{"compound": "Pd3Cu", "space_group": "#65", "method": "DFT (PBEsol)", "density of states within about 0.2 eV of the Fermi level [states/eV per atom]": 1.117, "mean Fermi velocity [10⁵ m/s]": 3.333}
{"compound": "LiCa2Tl", "space_group": "#225", "method": "r2SCAN meta-GGA", "density of states within about 0.2 eV of the Fermi level [states/eV per atom]": 0.432, "mean Fermi velocity [10⁵ m/s]": 3.725, "shear modulus (Hill average) [GPa]": 22.27, "Young's modulus (Hill average) [GPa]": 53.27, "elastic constant C11 [GPa]": 47.16, "elastic constant C12 [GPa]": 20.21}
{"compound": "WNbS4", "space_group": "P-6m2", "system": "+1% biaxial strain in the (0001) plane", "method": "DFT (PBEsol)", "density of states within about 0.2 eV of the Fermi level [states/eV per atom]": 0.430}
{"compound": "RbI3", "space_group": "I4/mmm", "method": "DFT-LDA", "remark": "doubtful: it relaxed to a cell whose proportions differ from the given one's by over 8%", "density of states within about 0.2 eV of the Fermi level [states/eV per atom]": 0.809}